Simulation summary

crystal, case, method, remark, areal density of contacts between nitrogen in the film and titanium in the electrode [per nm²], min. contact length (film N to electrode Ti) [Å], average N(film)–Ti(electrode) bond length [Å], areal density of contacts between gallium in the film and titanium in the electrode [per nm²], min. contact length (film Ga to electrode Ti) [Å], average Ga(film)–Ti(electrode) bond length [Å]
"TiC/Ga₀.₆₇Sc₀.₃₃N/TiC stack in short circuit ((0001)-oriented wurtzite film, Ti-terminated (111) electrodes)", "8 cation planes thick, ordered alloy with zigzag chains of the rarer cation, rock-salt TiC strained to fit the film, single domain, at the interface that the polarization points away from", r2SCAN+rVV10, not checked against measurements; the electrode is strained by up to 6.3%; an interface reacted, 31.7, 2.03, 2.11, 14.1, 2.53, 2.82